According to HSE06 hybrid DFT, a Zn atom (bonded to 3 O at 1.97 to 2.06 Å and 1 Zn at 2.79 Å; 1.8 Å from the defect's centre; 5.6 Å into the amorphous InGaZn4O7 from the interface) at an O vacancy (charge 0; 5.5 Å into the amorphous InGaZn4O7 from the interface) in a stack of amorphous InGaZn₄O₇ capped with amorphous HfO₂ (remark: one small model of the interface) has a q_Zn (IAO, ground state) of 1.28 e.